Simulation summary

Compound & Symmetry & System & Functional & Remark & Isotropic ⁷³Ge hyperfine coupling a [MHz] & Axial ⁷³Ge hyperfine coupling b (A∥ = a + 2b) [MHz] \\
\hline
diamond-cubic Ge & Fd-3m & Si on Ge's site next to interstitial H, at the measured lattice, charge 0, spin 1/2, about C3v symmetry, nucleus: Ge with 4 Ge at 2.44 to 2.45 Å, 5.91 Å from the atom with the most spin, mean of 3 alike & DD-PBE0 on HSE06 geometries & this charge is never the stable one; probably depends on the cell's size; the isotropic part lacks core polarization & -17.5 & -0.28 \\